DFT results

Pa8CrS17 (C2/m) by r²SCAN => local magnetic moment on Cr 2.94 μB